Computed values

1. Mo(C$_2$H$_5$) adsorbed on the Mo(110) surface: r2SCAN+rVV10//rev-vdW-DF2 (remark: the same calculation in rev-vdW-DF2 missed its lab check) formation energy (against Mo(s), CH4(g) and H2(g)) 1.96 eV
2. CHCHCHCHCO adsorbed on Rh(111): optB88-vdW//rev-vdW-DF2 (remark: the same calculation in rev-vdW-DF2 missed its lab check) formation energy (against CH4(g), H2O(g) and H2(g)) 4.56 eV
3. CH$_3$C(C)CHC(CH$_2$)CH$_3$ adsorbed on the Ru(0001) surface: rev-vdW-DF2 (remark: this method missed its lab check) formation energy (against CH4(g) and H2(g)) 4.32 eV
4. an interstitial O2 molecule in amorphous InGaZnO4 (cooled at 3 K/ps), at a site beside a void where it rests at charge 0 as a triplet O2 molecule, with O bonded to no metal, and O bonded to no metal, Fermi level at the conduction band minimum, against O2 gas: HISS (remark: a learned potential made the glass; not checked against measurements, and a related check on crystals missed; without dispersion; one site in one model) formation energy (charge 0) 1.08 eV